Simulation summary

With PBE, we obtain for ScAlO$_{3}$ (R3c, #161) a bulk modulus K of 179 GPa. As measured, ScAlO3 (orthorhombic perovskite, Pnma) has a bulk modulus of 218 GPa (298 K).
With PBEsol, we obtain for CdYO$_{2}$Br (P2$_{1}$/m, #11) a theoretical band gap of 2.3 eV.
Calculations on ordered HgS$_{0.5}$Se$_{0.5}$(1 1 0) (Pmc2$_{1}$, #26) (film thickness 3.7 Å) with PET-MAD-S 1.6 (machine-learned potential) yield a surface energy σ of 0.2 J/m².
With PBEsol, we obtain for the (10-10) surface of 2H-SiC (P63mc) (8.0 Å film, hydrogen-capped) a slab thickness between the outermost non-H nuclei of 6.169 angstrom and a minimum pair distance r$_{min}$ (H atoms omitted) of 1.872 angstrom.
Calculations on an Au substitutional on Pd (next to 2 Pd, 8 Si and 4 Ti) in TiMoPd$_{2}$Si$_{4}$ (P4/mmm, #123) (1 out of 8) with PBE yield a density of states within about 0.4 eV of the Fermi energy of 0.479 states/eV per atom.
Calculations on RuNiGe$_{2}$(0 0 1) (P2$_{1}$, #4) (film thickness 4.7 Å) with SevenNet-l3i5 (machine-learned potential) yield a surface energy σ of 0.9 J/m².
Calculations on Pb substituting for Ga (site 2 of 4) in Ga4TeSe2S (P3m1) (1 in 16) with LDA (remark: doubtful: the moment doesn't fit the electron count, so bands are partly filled on this k-mesh) yield a total magnetic moment per cell of 0.724 μB and a largest on-site spin moment of 0.169 μB.
With r2SCAN, we obtain for alpha-cristobalite SiO$_{2}$(1 0 0) (film thickness 5.0 Å) a surface energy σ of 0.8 J/m². Experimentally, SiO2 (phase not stated) has a mean surface energy of 0.287 J/m².
Calculations on an isolated sheet of TaSnS$_{3}$Se (Pm, #6) (number of layers: 1) with optB88-vdW (remark: doubtful) yield a work function φ of 5.7 eV.
With MS2, we obtain for LaTaO$_{4}$ (P2/c, #13) (remark: doubtful: it includes the strain energy of another functional's geometry) a formation energy of -3.4 eV atom⁻¹.
Calculations on CuIn$_{2}$PS$_{2}$(1 0 0) (I$\bar{4}$m2, #119) (film thickness 8.0 Å) with PBEsol yield an average nearest-neighbor distance of 2.379 angstrom, a slab thickness between the outermost nuclei of 6.898 angstrom and a minimum nearest-neighbour distance of 2.217 angstrom.
Calculations on Si substituting for Ge (site 1 of 2) in LiGe (I41/amd) (8.33% Si) with PBEsol yield a density of states within about 0.4 eV of the Fermi energy of 0.212 states/eV per atom.